crystal	symmetry	system	functional	result	experiment
NbWIr$_6$	P$\bar{6}$m2	-	DFT (PBEsol)	E$_{form}$ -0.51 eV per atom	-
Al$_3$NiS$_6$	R$\bar{3}$	on the lattice of V3NiS6	PBEsol+DMFT	computed VBM–CBM gap 0.00 eV	-
TiHf$_2$NbO$_8$	Cm	-	SevenNet-l3i5 (machine-learned potential)	minimum optical phonon frequency ω$_{min}$ at the Γ point (imaginary modes negative) 63.85 cm^-1	-
zinc-blende GaN	-	-2.4% uniaxial strain along [110]	DFT (PBEsol)	minimum optical phonon frequency ω$_{min}$ at the Γ point (imaginary modes negative) 538.5 cm^-1; average high-frequency dielectric constant 5.918; long-wavelength index of refraction (isotropic average) 2.433	unstrained GaN (zinc blende, F-43m): electronic permittivity = 5.35 (single crystal, 300 K); unstrained GaN (zincblende, F-43m): refractive index = 2.5 (at 413 nm)
Li7Cu	Pmmm	-	DFT (PBEsol)	E$_{form}$ 0.03 eV per atom	-
FeS$_2$I	C2/m	+3% biaxial strain in the (001) plane	HSE06 hybrid DFT	total magnetic moment per atom 0.00 μB per atom	-
MnBiO$_4$	I4$_1$/amd	spins 90° spiral	HSE06 hybrid DFT	total magnetic moment per atom 0.00 μB per atom	-
AlGaSSe$_2$	Cm	Cm order with 57% unlike pairs	HSE06 hybrid DFT	E$_{form}$ -0.88 eV per atom	-
C$_{11}$H$_{20}$N$_2$Se$_3$	P1	-	M06-2X	computed VBM–CBM gap 5.23 eV	-
ordered InSe$_{0.5}$S$_{0.5}$	P$\bar{6}$m2	-	PBE0@PBE	computed VBM–CBM gap 1.93 eV	-
KHBr$_2$	I4/mcm	+3% shear strain between [001] and [100]	HSE06 hybrid DFT	computed VBM–CBM gap 5.55 eV	-
MnCo$_4$Ge$_6$	I$\bar{4}$2m	-	DFT (PBEsol)	total magnetic moment per atom 0.41 μB per atom	-